Computed values

With HSE06, we obtain for orthorhombic Ta5Sb (Cmmm, orthorhombic) (remark: doubtful: it includes the strain energy of another functional's geometry) an E − E(P2/m) of 1.50 meV per atom.
Calculations on trigonal SnSTe (P3m1, trigonal) with HSE03+SOC (remark: doubtful: it includes the strain energy of another functional's geometry) yield an E − E(P2/m) of 48.70 meV per atom.